DFT results

[r2SCAN on HSE06 geometries] alpha-Al2O3 in R-3c, Cd on Al's site, charge +1, spin 1, about C3 symmetry, nucleus: Al with 6 O at 1.82 to 1.96 Å, 1.9 Å from the atom with the most spin, mean of 3 alike (remark: the isotropic part lacks core polarization): a_iso(²⁷Al) = -5.91 MHz, ²⁷Al anisotropic hyperfine constant b (A∥ = a + 2b) = -0.24 MHz
[DD-PBE0 on HSE06 geometries] wurtzite AlN, N interstitial next to B replacing Al (N_i–B_Al), charge 0, spin 1/2, about Cs symmetry, nucleus: Al with 4 N at 1.88 to 1.91 Å, 4.21 Å from the atom with the most spin, mean of 2 alike (remark: the isotropic part lacks core polarization): a_iso(²⁷Al) = 5.02 MHz, ²⁷Al anisotropic hyperfine constant b (A∥ = a + 2b) = 0.58 MHz